DFT results

[r2SCAN+rVV10] iPrOH adsorbed on Si(111), with one H on each top Si atom, coverage 0.87 × 10¹⁴ cm⁻², molecular state: shortest nonbonded distance from adsorbate H to surface H = 2.27 Å
[BEEF-vdW on rev-vdW-DF2 geometries] pristine Ru(0001), ordered monolayer of the thiol C2H6S (R-SH → RS* + ½ H2, R = ethyl), Γ = 4.54 molecules nm⁻², 2/cell (remark: not checked against measurements): reaction energy per molecule (from the uncoated surface and the gas, negative if favourable) = -1.82 eV, work function of the uncoated surface = 5.23 eV
[optB88-vdW//rev-vdW-DF2] CH3C(O)CHC(CH2)O adsorbed on Sc/Si-terminated ScSi(010) (axes c < a < b) (remark: the same calculation in rev-vdW-DF2 missed its lab check; the program warned about an electronic state): formation energy (against CH4(g), H2O(g) and H2(g)) = 1.72 eV
[transition-state theory on HSE06-D3(BJ)//r2SCAN+rVV10] β-Si3N4(0001) with 6.0 OH and 6.0 NH per nm², tetrakis(dimethylamido)hafnium adsorbed on a full inhibitor layer of (dimethylamino)trimethylsilane (bound by SiMe3(NMe2) + H* → SiC3H9* + C2H7N; 2.0 per nm²), 1.50 nm² cell, gas at 10 Pa (remark: not checked against measurements; the slab has a lower form; with estimated vibrations): log10 of the equilibrium fractional coverage by the intact molecule, ignoring reactions (250 °C) = -10.4
[r2SCAN+rVV10] freestanding corundum-type Ga2O3 (α phase, R-3c) nanosheet with (0001) faces and a thickness of 6 cation layers, indexed with a = 5.0 Å, b = 5.0 Å, c = 13.4 Å, coverage of 2 H2O per 22 Å² on each surface (remark: the same calculation in HSE06 missed its lab check; some molecules are loosely bound and turn easily; sensitive to the arrangement of H; the k-mesh can miss a band edge): ionisation energy (from the bulk band edge, mean of both faces) = 7.42 eV
[r2SCAN-D4//ωB97X-D3(BJ)] gas-phase dissociative ionization e⁻ + ScCp2 → ScCp + Cp⁺ + 2 e⁻ (remark: not checked against measurements): thermochemical threshold energy at 0 K = 12.54 eV
[r2SCAN-D4//ωB97X-D3(BJ)] gas-phase reaction e + PbS2 → PbS + S⁺ + 2e (remark: not checked against measurements): thermochemical threshold energy at 0 K = 12.29 eV
[r2SCAN-D4//ωB97X-D3(BJ)] entrance-channel complex of the gas-phase NbBr5 + Al(CH3)2Cl → NbBr4Cl + Al(CH3)2Br exchange reaction, singlet state (remark: not checked against measurements): enthalpy at 298 K relative to the separated reactants = -33.5 kJ/mol